Computed values

With HSE06 ΔSCF on r²SCAN geometries, we obtain for an O atom (neighbours In at 2.16 Å (which has 5 O), In at 2.21 Å (6 O), In at 2.27 Å (6 O), In at 2.29 Å (6 O)) in amorphous In-Zn oxide (In:Zn = 5:1) (defect-free, quenched sample 4) (remark: not checked against measurements; a learned potential made the glass) an O 1s XPS binding energy shift vs. the mean over O atoms in the defect-free film of 0.03 eV.
With rev-vdW-DF2, we obtain for the reaction Rh(acac)3* → Rh(CH3C(O)CHC(CH2)O)(acac)2* + H* on Rh(211) precovered with 5.6 NH per nm² (1.78 nm² cell, acac: acetylacetonate) (remark: this method missed its lab check on clean surfaces' barriers; it binds differently on the clean surface) a ΔE_a,app (covered − clean), with gas-phase reference states of 1.74 eV.
With HSE06-D3(BJ)//r²SCAN+rVV10 with a ωB97M-V cluster correction, we obtain for the etch step F(g) → F (on the site's own Si), with the surface's Si-Si parted (the first reaction of F• near the Si-Si dimer bond of (*Si)2(*SiF)SiF; biaxially strained by -2%) on F-terminated Si(100)-(2×1) (one F per dimer atom) (computational cell spanning 1.14 nm² in the surface plane) (remark: not checked against measurements) a ΔE (separated reactants → product) of -3.54 eV.
Calculations on a slab model of the orthorhombic Pca21 ZrO2 (111) surface (free-standing, 6 cation layers) (P ∥ c, 1 × (OH⁻ at +P, H⁺ at −P), 2 Gd_Zr + 1 V_O per 46 Å² cell, dopants in the −P surface cation layer) with one-shot HSE06 on r²SCAN+rVV10 orbitals and geometries (remark: the same calculation in r2SCAN+rVV10 missed its lab check; includes a lasting rearrangement of the host; the doped film is only metastable with the dopants in the middle) yield a segregation energy relative to the film center (negative if favorable) of -0.651 eV per Gd.
Calculations on Ir(COD)(Cp)(ads) → Ir(cyclo[CCHCHCHCH])(COD)(ads) + H(ads) on Ir(100) (cod: 1,5-cyclooctadiene) with harmonic transition-state theory on rev-vdW-DF2 (remark: this method missed its lab check on barriers; an adsorbate's ring lies on the surface, and has nearly left its metal) yield a log10 of the reverse rate constant in s⁻¹ at 300 °C, per site at unit coverages of -22.7.
With RPBE on rescaled r²SCAN geometries, we obtain for the B-O pair (interstitial B and interstitial O) in Ru (P63/mmc) (96-site supercell, 3.16 Å apart, sharing 1 host neighbour, B beside 6 Ru, O beside 4 Ru) (remark: not checked against measurements; may not be converged with the cell's size) a binding energy E_b (positive values indicate an attractive interaction) of -0.159 eV.
With r²SCAN, we obtain for R3m InGaZnO4 with 2.78% of the O atoms replaced by S (1.4×10²¹ cm⁻³) (crystal with Ga and Zn in separate layers, periodic array of neutral dopants, site beside 1 Ga and 3 Zn, at the undoped r2SCAN lattice, a competing form, moved to the site beside 1 Zn and 3 In, site symmetry m) (remark: not checked against measurements) an energy relative to the preferred form with site symmetry m of 0.23 eV, an avg. NN bond length at the S atom of 2.372 Å, a smallest first-neighbour distance around sulfur of 2.167 Å, a length of the longest bond between sulfur and its nearest neighbours of 2.441 Å and a distance of S from the ideal lattice position of 0.22 Å.
Calculations on Al(CH3)2Cl* → Al(CH3)2* + Cl* on I-precovered, Al-terminated Al3Ti(110) (6.4 I/nm²) (1.4 nm² of surface per periodic cell) with harmonic transition-state theory on r²SCAN+rVV10//rev-vdW-DF2 (remark: the same calculation in rev-vdW-DF2 missed its lab check on clean surfaces' barriers; the layer has a lower arrangement that the search missed; the saddle has no imaginary mode on a rigid slab; the surface itself rearranges; counts from the reactant's rearranged layer; the top may be too high, as its layer is in a higher form than the reactant's; may be too fast, as any rise to the separated fragments isn't counted) yield a log₁₀ of the reaction probability per gas-surface collision at 300 °C, without blocking by the layer of -7.8.
With rev-vdW-DF2, we obtain for CH2OH adsorbed on Mo(321) precovered with 2.4 (Cp) per nm² (1.67 nm² cell) (remark: the layer has a lower arrangement that the search missed) a d(C_ads–Mo_surf), shortest of 2.31 Å, a d(O_ads–Mo_surf), shortest of 2.28 Å, a longest carbon-hydrogen bond length in the adsorbate of 1.11 Å, a C-O bond length of the adsorbed species of 1.45 Å and an O-H bond length of the adsorbed species of 1.01 Å.
Calculations on the Os_Ti defect in tetragonal O3SrTi (#140) (charge +2, spin 1, about C1 symmetry, nucleus: Ti with 6 O at 1.88 to 2.01 Å, 3.94 Å from the atom with the most spin) with HSE (remark: some of the distortion may be the host's own) yield a Voronoi spin population of the atom of 0.006 electrons, a p-orbital spin population in the atom's PAW sphere of -0.001 electrons and a d-orbital spin population in the atom's PAW sphere of 0.006 electrons.
With HISS + one-dimensional multiphonon theory with HSE06 coupling, we obtain for a Ga_As-V_As pair in AsGa (total spin moment of 1 μB in the 0 charge state and 0 μB in the -1 charge state, with a metastable structure in the -1 charge state) (remark: from an extrapolated curve; other routes probably dominate; such values missed their lab check badly, and real capture can be far faster) a direct MPE hole capture cross section at 300 K (initial charge -1) of 1.7e-16 cm².
Calculations on O diffusion along the coincidence interface of Ru(0001) with β-Si3N4(0001) (domain-matched at 25:3 surface unit cells, 30° twist, Si3N4 carrying strains of 2.6% and 2.6%) with GGA-PBEsol (remark: the same calculation in r2SCAN missed its lab check; an idealized interface) yield an E(substitutional O) − E(most stable O state there) of 0.21 eV and an energy penalty for interstitial occupancy by O relative to its most stable state there of 0.00 eV.
With PBEsol on HSE06 geometries, we obtain for a La_Hf-V_O pair in HfO4Zr (#7) (polar orthorhombic phase, Hf and Zr in alternate (001) planes, charge +2, spin 1/2, on the O site with 2 Hf and 1 Zr at a mean 2.11 Å, about C1 symmetry, nucleus: Hf with 7 O at 2.01 to 2.24 Å, 2.2 Å from the atom with the most spin) (remark: the defect's images may have set the spin's place) a Voronoi spin population of the atom of -0.010 electrons.
Calculations on a slab model of the orthorhombic Pca21 HfO2 (010) surface (free-standing, 6 cation layers) (polar axis [001], 2 added O (peroxo) per side per 26 Å² cell) with r²SCAN on r²SCAN+rVV10 geometries (remark: not checked against measurements; the bare film is only metastable) yield an adsorption energy per O atom as peroxide, relative to the bare film and O2 (negative if favorable) of 0.132 eV.
With PBEsol ΔSCF on r²SCAN+rVV10 geometries, we obtain for a Cl atom (bonded to Si) of intact adsorbed SiCl4 on clean (110) surface of tungsten (areal coverage of 0.88 per square nanometer) (remark: not checked against measurements; at best metastable, as a reacted form is lower; a charge-transfer final state, so the main line may lie higher) a Cl 2p3/2 binding energy shift relative to Cl bonded to Si in gas-phase SiCl4 (work function of the adsorbate-free surface added) of -1.22 eV.
Calculations on the aqueous oxidation of the Si-H bond of Si-H at a corner of a ten-atom cage cut from silicon and capped with H, as on a (111) face (a cluster model of silicon) by H2O2 (3 extra explicit H2O, [etchant] = 1 M, one-step oxidation, not the lowest path found) with r²SCAN-D4/SMD//B3LYP-D4 (remark: this method missed its lab check) yield an overall free-energy barrier ΔG‡ (25 °C, largest climb from the reactants or any earlier minimum) of 112.7 kJ/mol.